formula	symmetry	functional	average Sr nearest-neighbor distance [Å]	average La nearest-neighbor distance [Å]
Sr$_2$LaAl$_2$Ge$_4$	C2/m, monoclinic	r²SCAN	3.084	3.247